First-principles data

hybrid DFT (HSE06) gives Os on Ga's site in zinc-blende GaAs (space group F-43m) (charge 0, spin 1/2, about C3v symmetry, nucleus: As with 1 Os at 2.40 Å and 3 Ga at 2.46 Å, 2.4 Å from the atom with the most spin) (remark: sensitive to the k-mesh; the isotropic part lacks core polarization; in a test radical the isotropic part was over 25% off the all-electron value) a ⁷⁵As A-tensor principal value closest to zero of 109 MHz, a ⁷⁵As A-tensor principal value (second largest in magnitude) of 109 MHz and a ⁷⁵As principal hyperfine coupling constant of largest magnitude of 168 MHz.